Calculated properties

Calculations on an O atom (bonded to 2 In and 1 Zn; to 3 In without the defect; 2.87 Å from the defect) at an O vacancy holding one H (charge -1; as H on metal; the missing O was bonded to 3 In and 1 Ga; nearest metals Ga at 1.9 Å, In at 2.6 Å, In at 2.7 Å, In at 3.1 Å and Ga at 3.2 Å) in amorphous InGaZnO$_{4}$ with a low mass density of 5.53 g cm⁻³ with LAK on r2SCAN geometries (remark: such values missed their lab check; a learned potential made the glass; metals trap two of the electrons, and in HSE06 such forms are almost never as stable as charge +1; includes a lasting rearrangement of the glass) yield a ¹⁷O quadrupole coupling constant (C_Q) of 2.65 MHz.